DFT results

r²SCAN molecular dynamics gives the Si PKA in Si [Fd-3m, no. 227] (struck atom bonded to 4 Si, 24.8 eV transferred, single event, 144 atoms per cell, 0 K, initial momentum along [-1 0.03 0.54], 40° off the direction to a bonded atom, Si lying 3.7 Å downrange at a lateral offset of 1.1 Å) (remark: from the last frame, without relaxing) a number of vacant Si sites left of 0.00, a number of atoms left out of place (interstitial, shifted or on another element's site) of 2, a number of atoms that took a like atom's site of 0.00 and a final distance of the struck atom from its site of 1.3 Å.